First-principles data

Crystal, Symmetry, Case, Functional, Substitution energy [eV]
Cu2CdGeSSe3, P1, "Hg substituting for Cd, 1 in 5", HSE06, 0.91